Computed values

BaLa2Au3Si3 (P-6m2) was studied in DFT-PBE, where its net magnetic moment equals 0.00 μB/atom.
Within DFT (r2SCAN), IrLaSb (Pnma) is found to have a net magnetic moment of 0.00 μB/atom.